tetragonal Ti$_2$CoPt$_2$CuAl$_2$ (P$\bar{4}$m2) by r2SCAN meta-GGA -> mean atoms-in-molecules (AIM) basin volume for Ti 9.3 Å^3, mean atoms-in-molecules (AIM) basin volume for Co 14.7 Å^3, mean atoms-in-molecules (AIM) basin volume for Pt 26.1 Å^3, mean atoms-in-molecules (AIM) basin volume for Cu 14.4 Å^3, mean atoms-in-molecules (AIM) basin volume for Al 6.6 Å^3
rhombohedral BaAu$_9$In$_2$ (R$\bar{3}$m) by r2SCAN meta-GGA -> mean atoms-in-molecules (AIM) basin volume for Ba 24.2 Å^3, mean atoms-in-molecules (AIM) basin volume for Au 20.8 Å^3, mean atoms-in-molecules (AIM) basin volume for In 21.8 Å^3
Ti4Pt5Al (P4/mmm) by r2SCAN meta-GGA -> mean atoms-in-molecules (AIM) basin volume for Ti 9.6 Å^3, mean atoms-in-molecules (AIM) basin volume for Pt 22.0 Å^3, mean atoms-in-molecules (AIM) basin volume for Al 7.0 Å^3
monoclinic Y$_3$Cu$_3$Ga$_8$ (C2/m) by r2SCAN meta-GGA -> mean atoms-in-molecules (AIM) basin volume for Y 15.6 Å^3, mean atoms-in-molecules (AIM) basin volume for Cu 16.4 Å^3, mean atoms-in-molecules (AIM) basin volume for Ga 18.6 Å^3
tetragonal La$_2$Pd$_3$AuZn$_4$ (P$\bar{4}$m2) by r2SCAN meta-GGA -> mean atoms-in-molecules (AIM) basin volume for La 22.5 Å^3, mean atoms-in-molecules (AIM) basin volume for Pd 22.5 Å^3, mean atoms-in-molecules (AIM) basin volume for Au 23.5 Å^3, mean atoms-in-molecules (AIM) basin volume for Zn 15.2 Å^3
hexagonal Hf$_3$SiC$_2$ (P6$_3$/mmc) by r2SCAN meta-GGA -> mean atoms-in-molecules (AIM) basin volume for Hf 12.2 Å^3, mean atoms-in-molecules (AIM) basin volume for Si 22.7 Å^3, mean atoms-in-molecules (AIM) basin volume for C 13.9 Å^3
monoclinic Li$_5$Si$_2$As$_4$ (C2/m) by r2SCAN meta-GGA -> mean atoms-in-molecules (AIM) basin volume for Li 4.0 Å^3, mean atoms-in-molecules (AIM) basin volume for Si 14.4 Å^3, mean atoms-in-molecules (AIM) basin volume for As 38.9 Å^3
MnFe3Sn2(PO4)6 (R3) by r2SCAN+U -> mean atoms-in-molecules (AIM) basin volume for Mn 10.3 Å^3, mean atoms-in-molecules (AIM) basin volume for Fe 8.5 Å^3, mean atoms-in-molecules (AIM) basin volume for Sn 10.9 Å^3, mean atoms-in-molecules (AIM) basin volume for P 2.8 Å^3, mean atoms-in-molecules (AIM) basin volume for O 15.1 Å^3